According to r²SCAN+D3(BJ), PdSe2 (palladium diselenide) (space group Fd-3m) has a total-energy difference E − E_Pnnm of 7.62 meV/atom.
According to PET-OMAD-S (machine-learned potential), Sb2W (space group I4/mcm) has a total-energy difference E − E_Pnnm of -42.15 meV/atom.
At the WC level, In2Se (indium(I) selenide) (space group C2/m) (remark: doubtful: it includes the strain energy of another functional's geometry) shows a total-energy difference E − E_Pnnm of -58.43 meV/atom.
At the vdW-DF-cx level, CN (space group P-6m2) (remark: doubtful: it includes the strain energy of another functional's geometry) shows a total-energy difference E − E_Pnnm of 2749 meV/atom.
According to RPA@r²SCAN, Co2N (space group P-31m) has a total-energy difference E − E_Pnnm of 12.78 meV/atom.